DFT results

cubic Rb2LiNF6 (space group Fm-3m)
functional: HSE06
E_form: -1.45 eV atom⁻¹

monoclinic Pd3Co2In2 (space group C2/m)
functional: LDA
remark: doubtful: it includes the strain energy of another functional's geometry
E_form: -0.15 eV atom⁻¹

orthorhombic ordered InP0.4Sb0.6 (space group Immm)
functional: PBEsol
E_form: 0.02 eV atom⁻¹

tetragonal Pb4SnSeTe4 (space group I4/mmm)
functional: PBEsol
E_form: -0.36 eV atom⁻¹